Simulation summary

Compound & Space group & Method & Remark & Result \\
\hline
Ra3BaO4 & Cmmm & r²SCAN+D4 & - & lowest optical phonon frequency at Γ (imaginary shown as negative) 41.88 cm-1; mean clamped-ion dielectric constant 3.931; directionally averaged long-wavelength refractive index 1.983 \\
Cu2CoSnSe4 & I-42m & PBEsol+SOC & - & highest spin magnetic moment among all atomic sites 1.775 Bohr magnetons; maximum absolute m_orb over all atomic sites 0.152 Bohr magnetons \\
HfPS & P4/nmm & optB86b-vdW & - & DOS near EF (about ±0.2 eV) 0.281 states/eV per atom; Hill shear modulus 57.37 GPa; Hill Young's modulus EH 150.2 GPa; stiffness matrix element C11 178.6 GPa; stiffness matrix element C12 107.4 GPa; stiffness matrix element C13 101.3 GPa \\
Sn2GePb2 & R-3m & LDA & without LO-TO splitting & highest optical phonon frequency at Γ 203 cm-1 \\
Ga4TeSe2S & Pm & rVV10 & - & cell volume per atom 26.6 Å³ per atom \\
AuCuSc2Te4 & I-42m & GGA-PBEsol & - & CBM effective mass 0.43 m0 \\
Mg3ZnSTe3 & R3m & PBEsol+D3(BJ) & - & cell volume per atom 28.7 Å³ per atom \\
Zr3N2O3 & Cmcm & GGA-PBEsol & - & lowest optical phonon frequency at Γ (imaginary shown as negative) 112.0 cm-1; average lattice thermal conductivity at room temperature 14.55 W/m-K; isotopically pure lattice thermal conductivity κ_pure at room temperature, averaged over x, y and z 14.70 W/m-K \\